First-principles data

Q: What does GW (G0W0 from PBE) give for wurtzite magnesium telluride (+3% [11̄00] uniaxial strain)?
A: The theoretical E_g (direct) is 3.620 eV.
Experimentally, unstrained MgTe (β, wurtzite, P63mc) has a band gap of 3.49 eV (direct).

Q: What does PBE0@PBE give for GeSi₂O₆ (space group C222)?
A: The theoretical E_g (direct) is 7.375 eV.

Task: estimate the PBE+D3(BJ) result for SrMg₂Bi₂ (space group P3̄m1) (+1.2% [112̄0] uniaxial strain).
Answer: theoretical E_g (direct) 0.495 eV

Q: What does r2SCAN meta-GGA give for SnSi₇C₈ (space group P3m1) ((0001)-plane biaxial strain: +2.4%, cell clamped out of plane)?
A: The theoretical E_g (direct) is 3.002 eV.

Task: estimate the PBE0@PBE result for 3R-molybdenum diselenide (ε_biax = +1% in the (0001) plane).
Answer: theoretical E_g (direct) 2.490 eV
Experiment gives unstrained MoSe2 (2H, P63/mmc) a smallest direct gap of 1.69 eV (single crystal, 77 K, A exciton series limit, E perpendicular to c, exciton absorption series).

Q: What does HSE06@PBE give for CdZnSnGeO₆ (space group R3) (+5.4% shear deformation between [0001] and [11̄00])?
A: The theoretical E_g (direct) is 3.336 eV.

Task: estimate the GGA-PBEsol result for CdZnS₂ (space group P4̄m2) (ε_biax = -4.5% in the (001) plane).
Answer: theoretical E_g (direct) 1.147 eV

Q: What does HSE06@PBE give for Li2TaNbO6 (space group R3) (-1.5% biaxial strain in the (11-20) plane)?
A: The theoretical E_g (direct) is 5.535 eV.

Task: estimate the rSCAN result for sodium hydride (NaH) (space group Fm3̄m).
Answer: theoretical E_g (direct) 5.181 eV

Q: What does r2SCAN meta-GGA give for Li₂Cu₂NCl (space group Immm) ((010)-plane biaxial strain: +1.5%, cell clamped out of plane)?
A: The theoretical E_g (direct) is 2.054 eV.

Task: estimate the rVV10 result for CaSn₂ZnO₄ (space group P4mm) (at 2 GPa).
Answer: theoretical E_g (direct) 1.746 eV

Q: What does DFT-LDA give for RuFe3C4 (space group R3) (-2.25% biaxial strain in the (11-20) plane, other dimensions held)?
A: The theoretical E_g (direct) is 0.408 eV.